Calculated properties

crystal  functional  remark  E_d (hopping, easiest direction) [eV]
lone Ir adatom on 1.5% biaxially compressed Ru(0001)  r2SCAN+rVV10  not checked against measurements  0.464